{"compound": "D022 HfGa₃", "space_group": "I4/mmm, #139", "system": "monocrystalline, zero surface specularity, mean over crystallographic orientations", "method": "r2SCAN + a Boltzmann size-effect model", "remark": "not checked against measurements; its bulk resistivity comes from a calculation that missed its lab check", "thin-film resistivity at 295 K and 5 nm thickness [μΩ-cm]": 25.3, "thin-film resistivity at 295 K and 10 nm thickness [μΩ-cm]": 18.6, "thin-film resistivity at 295 K and 20 nm thickness [μΩ-cm]": 15.0, "thin-film resistivity at 295 K and 50 nm thickness [μΩ-cm]": 12.8}
{"compound": "gas-phase dissociative electron attachment e⁻ + InCl(OMe) → In(OMe) + Cl⁻", "method": "ωB97M-V//ωB97X-D3(BJ)", "remark": "not checked against measurements", "thermodynamic threshold (T = 0 K) [eV]": -1.58}
{"compound": "bare buckled-dimer Si(100)-p(2×2) + F (8.5 nm⁻²)", "system": "recoil ejection of F from the surface, F recoil perpendicular to and away from the surface, outermost site, 1 F–Si surface bond, cell area 1.18 nm², 0 K", "method": "r2SCAN meta-GGA", "bond length d_F–Si to the substrate before the impulse [Å]": 1.61, "net atomic charge from Bader analysis of the F atom about to be kicked [e]": -0.84}
{"compound": "hydroxylated (1̄11) face of monoclinic-phase HfO₂ bearing 2.3 terminal and 2.3 bridging OH groups per square nanometer", "system": "O atom (in C9H21O3Ti; bonded to C and Ti, and to Hf of the surface; one of 2 alike) of the adsorbed product of the step O-H* + Ti(OiPr)4 → O-Ti(OiPr)3* + iPrOH, at a coverage of 0.76/nm²", "method": "r2SCAN on r2SCAN+rVV10 geometries", "remark": "the product may have lower forms", "Q_Bader of O (ground state) [e]": -1.21, "final-state Bader charge of O, including the core-hole charge [e]": -0.73, "number of electrons gained by the adsorbate on core-hole formation from Bader analysis, which overestimates the charge transfer": 0.23, "range of initial-state O 1s core-level shifts among like atoms (max − min) [eV]": 0.12}
{"compound": "the reaction EtCpH* → (EtCp)* + H* on Ru(10-15)", "system": "EtCpH: 1-ethylcyclopentadiene", "method": "RPBE//rev-vdW-DF2", "remark": "not checked against measurements", "reaction energy with each species adsorbed separately [eV]": -0.30}
{"compound": "acetic acid adsorbed on α-cristobalite SiO2(101) with 4.9 Si-CH3 per nm²", "system": "coverage 0.61 per nm², intact", "method": "RPBE-D3//r2SCAN+rVV10", "remark": "not checked against measurements", "adsorbate binding energy Eb (more negative = stronger binding) [eV]": -0.46}
{"compound": "Si₂H₆_ads on molybdenum (111)", "method": "RPBE//rev-vdW-DF2", "remark": "the same calculation in rev-vdW-DF2 missed its lab check on binding energies; some starts fell apart, so it may be short-lived", "ΔG_ads (harmonic approximation, 200 °C, 10 Pa) [eV]": 0.15, "ΔG_ads (harmonic approximation, 300 °C, 10 Pa) [eV]": 0.41, "ΔG_ads (harmonic approximation, 400 °C, 10 Pa) [eV]": 0.67}
{"compound": "non-crystalline In-Ga oxide of metal composition In:Ga = 1:5", "system": "O atom (bonded to 3 Ga; 3.28 Å from the defect) at interstitial H (charge -1; as a hydroxyl; nearest metals Ga at 2.5 Å, In at 2.5 Å, Ga at 2.5 Å, Ga at 2.8 Å and In at 2.9 Å)", "method": "r2SCAN meta-GGA", "remark": "not checked against measurements; a learned potential made the glass; metals trap two of the electrons, and in HSE06 such forms are almost never as stable as charge +1; without the cell's charged background, about 0.2 eV higher per unit of positive charge; with the core hole its sign may differ", "initial-state O 1s core-level binding energy shift relative to the O average in the defect-free film [eV]": 0.14, "O 1s BE shift (initial state only, same atom, defective minus pristine) [eV]": 0.09}
{"compound": "Cl⁻ + Mn(CO)₃⁺ ion-pair channel of gas-phase MnCl(CO)₃ under electron impact", "method": "B2GP-PLYP-D3(BJ)//ωB97X-D3(BJ)", "remark": "not checked against measurements", "thermodynamic threshold (T = 0 K) [eV]": 7.90}
{"compound": "ordered In₀.₁₂₅Al₀.₈₇₅N", "space_group": "Cm, #8", "system": "Si in an interstitial position, atomically ordered alloy", "method": "r2SCAN meta-GGA", "remark": "the guest may have taken a host atom's site", "shortest Si–N bond length, q = +4 [Å]": 1.74}
{"compound": "Ti substituting for Mo in free-standing monolayer 2H-MoSe₂", "method": "dielectric-dependent range-separated hybrid r2SCAN", "remark": "such values missed their lab check", "charge-state transition level (-/2-) referenced to the VBM [eV]": 1.87, "charge-state transition level (-/2-) under the CBM [eV]": 0.57, "ε(-1/-2) − E_vac [eV]": -4.12}
{"compound": "single Ga atom on freestanding pristine monolayer 1H-TaS₂", "system": "at the first-order saddle point of the penetration path", "method": "rev-vdW-DF2", "E_def(sheet) [eV]": 5.28}